Calculated properties

Task: estimate the ωB97M-V/SMD//B3LYP-D4 with no outer waters result for [In(C$_{4}$H$_{4}$O$_{6}$)(H$_{2}$O)$_{4}$]⁺(aq) (octahedral, singlet, ligand bound by 1 alcohol O and 1 carboxyl O, protonated at alcohol O and carboxyl O; ligand, in any protonation state: L-tartrate).
Answer: HOMO energy -9.889 eV, LUMO energy (may be a diffuse state) 0.068 eV, continuum solvation energy -577.2 kJ/mol and dipole moment (about the center of mass) 27.63 D

Task: estimate the ωB97M-V/SMD//B3LYP-D4 with no outer waters result for the [MoO$_{2}$Cl$_{2}$(OH)]²⁻ dianion in the aqueous phase (trigonal bipyramidal, doublet).
Answer: HOMO energy -7.386 eV, LUMO energy (may be a diffuse state) 0.807 eV, continuum solvation energy -801.2 kJ/mol and dipole moment (about the center of mass) 2.73 D

Q: What does ωB97M-V/SMD//B3LYP-D4 with no outer waters give for the [MoO$_{3}$(C$_{2}$H$_{2}$O$_{3}$)]²⁻ dianion in the aqueous phase (distorted trigonal bipyramidal, singlet, ligand bound by 1 alcohol O and 1 carboxyl O; ligand, in any protonation state: glycolate)?
A: The HOMO energy is -9.527 eV, the LUMO energy (may be a diffuse state) is 0.979 eV, the continuum solvation energy is -833.9 kJ/mol and the dipole moment (about the center of mass) is 5.05 D.

Q: What does ωB97M-V/SMD//B3LYP-D4 with no outer waters give for [Ni(C$_{2}$H$_{3}$N)(H$_{2}$O)$_{5}$]2+ in water (octahedral, triplet, ligand bound by 1 N; ligand, in any protonation state: acetonitrile)?
A: The HOMO energy is -11.415 eV, the LUMO energy (may be a diffuse state) is 0.370 eV, the continuum solvation energy is -836.1 kJ/mol and the dipole moment (about the center of mass) is 4.41 D.

Q: What does ωB97M-V/SMD//B3LYP-D4 with no outer waters give for the aqueous [Ti(C$_{2}$H$_{4}$NO$_{2}$)(OH)$_{3}$(H$_{2}$O)] complex (distorted octahedral, singlet, ligand bound by 1 amine N and 1 carboxyl O; ligand, in any protonation state: glycinate)?
A: The HOMO energy is -10.294 eV, the LUMO energy (may be a diffuse state) is 0.605 eV, the continuum solvation energy is -168.6 kJ/mol and the dipole moment is 12.83 D.

Task: estimate the ωB97M-V/SMD//B3LYP-D4 with no outer waters result for the aqueous [Ni(C$_{5}$H$_{7}$NO$_{4}$)(H$_{2}$O)$_{3}$] complex (octahedral, triplet, ligand bound by 1 amine N and 2 carboxyl O; ligand, in any protonation state: L-glutamate).
Answer: HOMO energy -9.475 eV, LUMO energy (may be a diffuse state) 0.633 eV, continuum solvation energy -227.3 kJ/mol and dipole moment 15.34 D

Task: estimate the ωB97M-V/SMD//B3LYP-D4 with no outer waters result for the aqueous species TeCl$_{5}$⁻ (distorted square pyramidal, singlet).
Answer: HOMO energy -9.305 eV, LUMO energy (may be a diffuse state) -1.157 eV, continuum solvation energy -179.4 kJ/mol and dipole moment (about the center of mass) 1.04 D

Q: What does ωB97M-V/SMD//B3LYP-D4 with no outer waters give for [In(C$_{3}$H$_{3}$NS)(H$_{2}$O)$_{5}$]³⁺ dissolved in water (octahedral, singlet, ligand bound by 1 ring N; ligand, in any protonation state: thiazole)?
A: The HOMO energy is -10.181 eV, the LUMO energy (may be a diffuse state) is -0.151 eV, the continuum solvation energy is -1802.0 kJ/mol and the dipole moment (about the center of mass) is 14.84 D.

Task: estimate the ωB97M-V/SMD//B3LYP-D4 with no outer waters result for [Zn(C$_{5}$H$_{7}$O$_{2}$)(H$_{2}$O)$_{4}$]⁺(aq) (octahedral, singlet, ligand bound by 2 carbonyl O; ligand, in any protonation state: acetylacetonate).
Answer: HOMO energy -8.770 eV, LUMO energy (may be a diffuse state) 0.451 eV, continuum solvation energy -291.3 kJ/mol and dipole moment (about the center of mass) 7.46 D

Q: What does ωB97M-V/SMD//B3LYP-D4 with no outer waters give for the [SnF$_{3}$(OH)$_{3}$]²⁻ dianion in the aqueous phase (octahedral, singlet)?
A: The HOMO energy is -10.301 eV, the LUMO energy (may be a diffuse state) is 0.572 eV, the continuum solvation energy is -883.0 kJ/mol and the dipole moment (about the center of mass) is 2.50 D.

Task: estimate the ωB97M-V/SMD//B3LYP-D4 with no outer waters result for the aqueous species Pb(OH)$_{3}$⁻ (distorted trigonal pyramidal, singlet).
Answer: HOMO energy -8.656 eV, LUMO energy (may be a diffuse state) 1.036 eV, continuum solvation energy -356.3 kJ/mol and dipole moment (about the center of mass) 13.28 D

Q: What does ωB97M-V/SMD//B3LYP-D4 with no outer waters give for [Al(C$_{4}$H$_{4}$O$_{4}$)(H$_{2}$O)$_{5}$]⁺(aq) (octahedral, singlet, ligand bound by 1 carboxyl O; ligand, in any protonation state: succinate)?
A: The HOMO energy is -10.064 eV, the LUMO energy (may be a diffuse state) is 0.438 eV, the continuum solvation energy is -469.8 kJ/mol and the dipole moment (about the center of mass) is 21.65 D.

Q: What does ωB97M-V/SMD//B3LYP-D4 with no outer waters give for the aqueous species MoOF$_{4}$(H$_{2}$O)⁻ (distorted octahedral, doublet)?
A: The HOMO energy is -8.542 eV, the LUMO energy (may be a diffuse state) is 0.509 eV, the continuum solvation energy is -265.9 kJ/mol and the dipole moment (about the center of mass) is 5.07 D.

Task: estimate the ωB97M-V/SMD//B3LYP-D4 with no outer waters result for [Cr(C$_{3}$H$_{4}$N$_{2}$)(H$_{2}$O)$_{5}$]³⁺ dissolved in water (octahedral, quartet, ligand bound by 1 ring N, protonated at ring N; ligand, in any protonation state: pyrazole).
Answer: HOMO energy -10.186 eV, LUMO energy (may be a diffuse state) -0.487 eV, continuum solvation energy -1833.1 kJ/mol and dipole moment (about the center of mass) 13.98 D

Task: estimate the ωB97M-V/SMD//B3LYP-D4 with no outer waters result for the aqueous [YCl$_{2}$(OH)(H$_{2}$O)$_{4}$] complex (pentagonal bipyramidal, singlet).
Answer: HOMO energy -9.945 eV, LUMO energy (may be a diffuse state) 0.458 eV, continuum solvation energy -167.7 kJ/mol and dipole moment 9.17 D

Task: estimate the ωB97M-V/SMD//B3LYP-D4 with no outer waters result for [Zn(H$_{2}$PO$_{2}$)(H$_{2}$O)$_{5}$]⁺(aq) (octahedral, singlet, ligand bound by 1 O; ligand, in any protonation state: hypophosphite).
Answer: HOMO energy -10.393 eV, LUMO energy (may be a diffuse state) 0.421 eV, continuum solvation energy -355.6 kJ/mol and dipole moment (about the center of mass) 14.60 D